Calculated properties

When defect-free fcc Cu (uniaxial tension normal to (-1-15) at 0 K, lateral lattice fixed, no shear, minimal cell (slip suppressed)) is calculated with GGA-PBEsol (remark: not checked against measurements), the maximum normal stress in a first-principles tensile test is 25.6 GPa.